MgZn2WN4 [I-42m, #121], Sb_Mg center, 1 in 5 / r²SCAN+rVV10 / net μ_spin per cell: 1 μB / largest single-site spin moment (m_max): 0.164 μB
Rb2AgCl7 [C2/m], neutral Rb vacancy, 40-atom cell / r²SCAN+rVV10 (remark: doubtful: the moment doesn't fit the electron count, so bands are partly filled on this k-mesh) / net μ_spin per cell: 0.500 μB / largest single-site spin moment (m_max): 0.076 μB
Rb2NaCrCl6 [Fm-3m], V substituting for Cr, 1 in 4 / BEEF-vdW / net μ_spin per cell: 11 μB / largest single-site spin moment (m_max): 2.839 μB
Mn2InTaO6 [R3, #146], neutral Mn_In center, 40-atom cell / r2SCAN meta-GGA / net μ_spin per cell: 6 μB / largest single-site spin moment (m_max): 4.334 μB
thallium tetracyanoborate [C2/c, #15], P_C center, 1 in 16 / PBEsol+SOC / net μ_spin per cell: 1.001 μB / largest single-site spin moment (m_max): 0.347 μB / magnitude of the largest atomic orbital magnetic moment: 0.000 μB
LaSAt [R-3m], Cl substituting for S, 1 in 8 / DFT-LDA (remark: doubtful: the moment doesn't fit the electron count, so bands are partly filled on this k-mesh) / net μ_spin per cell: 0.564 μB / largest single-site spin moment (m_max): 0.106 μB
K2PtAs2 [C2/c, #15], neutral As_i center, 30-atom cell / DFT-LDA (remark: doubtful) / net μ_spin per cell: 0.332 μB / largest single-site spin moment (m_max): 0.047 μB
perovskite rubidium calcium hydride, Y_Ca center, 7.14% Y / r2SCAN meta-GGA (remark: doubtful) / net μ_spin per cell: 0.250 μB / largest single-site spin moment (m_max): 0.046 μB
Al4PAsSb2 [P3m1], neutral Al vacancy (next to 3 P and 1 Sb), 32-atom cell / r2SCAN meta-GGA (remark: doubtful: the moment doesn't fit the electron count, so bands are partly filled on this k-mesh) / net μ_spin per cell: 1.444 μB / largest single-site spin moment (m_max): 0.343 μB
FeRh2Pt [P4/mmm, #123], neutral V_Rh center, 32-atom cell / r²SCAN+rVV10 (remark: doubtful) / net μ_spin per cell: 33.99 μB
magnesium telluride [R3m, #160], P_Te center (site 3 of 3), 1 in 12 / TASK (remark: doubtful: the moment doesn't fit the electron count, so bands are partly filled on this k-mesh) / net μ_spin per cell: 0.844 μB / largest single-site spin moment (m_max): 0.202 μB
YInSe2 [R3m, #160], neutral In_Se center (3-fold site), 28-atom cell / HSE06 hybrid DFT (remark: doubtful) / net μ_spin per cell: 0.500 μB / largest single-site spin moment (m_max): 0.046 μB
lithium indium pyrophosphate [P2_1, #4], Sn_In center, 1 in 4 / LAK / net μ_spin per cell: 1 μB / largest single-site spin moment (m_max): 0.418 μB
CsPbInCl6 [P312, #149], Sn_In center, 16.7% Sn / r2SCAN meta-GGA / net μ_spin per cell: 1 μB / largest single-site spin moment (m_max): 0.308 μB
trigonal silver fulminate (AgNCO) [R-3, #148], Sb_C center, 1 in 6 / DFT-LDA (remark: doubtful: the moment doesn't fit the electron count, so bands are partly filled on this k-mesh) / net μ_spin per cell: 0.514 μB / largest single-site spin moment (m_max): 0.232 μB
SiN2 [Pa-3], Ru substituting for Si, 1 in 16 / PBEsol+U / net μ_spin per cell: 2.001 μB / largest single-site spin moment (m_max): 1.340 μB
K2InBiCl6 [R3, #146], neutral K_i center, 30-atom cell / DFT-LDA / net μ_spin per cell: 1 μB / largest single-site spin moment (m_max): 0.273 μB
monazite-type calcium selenate, F_O center (site 4 of 4), 1 in 16 / AM05 / net μ_spin per cell: 1 μB / largest single-site spin moment (m_max): 0.228 μB
2H-molybdenum(IV) telluride [P6_3/mmc, #194], Cu_Mo center, 1 in 8 / HISS (remark: doubtful) / net μ_spin per cell: 1 μB / largest single-site spin moment (m_max): 1.154 μB
FrSrF3 [Pm-3m, #221], neutral V_Fr center, 35-atom cell / DFT (PBEsol) / net μ_spin per cell: 1 μB / largest single-site spin moment (m_max): 0.054 μB
Cs6OTe2 [P-3, #147], Sb_Te center, 1 in 6 / r2SCAN meta-GGA (remark: doubtful) / net μ_spin per cell: 1 μB
ordered Ga0.75Al0.25P [P-1, #2], neutral V_Al center, 32-atom cell / r2SCAN meta-GGA (remark: doubtful: the moment doesn't fit the electron count, so bands are partly filled on this k-mesh) / net μ_spin per cell: 0.559 μB / largest single-site spin moment (m_max): 0.101 μB
B3Si [Imma], Tl substituting for Si (site 1 of 2), 1 in 16 / BLYP / net μ_spin per cell: 0.962 μB / largest single-site spin moment (m_max): 0.162 μB
KNa2PO3S [Cm, #8], Cl_S center, 1 in 4 / DFT (PBEsol) / net μ_spin per cell: 1 μB / largest single-site spin moment (m_max): 0.139 μB